Simulation summary

| Crystal | Space group | System | Theory | Result |
|---|---|---|---|---|
| PtZnGe2 | P-3m1 | lattice fixed to that of PtZnSn2 | LDA | average nearest-neighbor distance ⟨dNN⟩ 2.597 Å; mean Ge-site bond distance (CN = 6) 2.794 Å |
| WTi3O8 | C2/m | +2.25% biaxial (010) strain at constant perpendicular cell length | PBE | average nearest-neighbor distance ⟨dNN⟩ 1.987 Å; d_min(Ti–first shell) 1.974 Å; maximum first-shell Ti–neighbour separation r_max 2.091 Å |
| ZrPtSi | Pnma | lattice fixed to that of TiPtSi | PBE | average nearest-neighbor distance ⟨dNN⟩ 2.510 Å; mean Zr-site bond distance (CN = 15) 2.967 Å |
| rock salt LuN | - | +1.6% biaxial (001) strain at constant perpendicular cell length | PBEsol | average nearest-neighbor distance ⟨dNN⟩ 2.349 Å; d_min(N–first shell) 2.349 Å; maximum first-shell N–neighbour separation r_max 2.387 Å |